Computed values

According to Boltzmann equation in PET-MAD, on a structure that the potential relaxed and DFT didn't, NaAuAl2Te4 in #142 (temperature: 300) has a relative weight of the Wigner coherence term in κ_lat at 300 K (BTE with an ML interatomic potential) of 50.65 %, a relative contribution of four-phonon processes to the scattering of heat-carrying modes at 300 K, from the Boltzmann transport equation with a machine-learned potential of 17.3 %, a phonon MFP at 50% of cumulative κL at 300 K from the Boltzmann transport equation with an MLIP of 19.2 nm, a MLIP lattice thermal conductivity in the a direction at 300 K from the phonon BTE of 0.29 W/(m K), a lattice thermal conductivity κb at 300 K from BTE calculations with an ML potential of 0.29 W/(m K) and a lattice thermal conductivity κL in the c direction at 300 K from the phonon BTE with a machine learning interatomic potential of 0.31 W/(m K).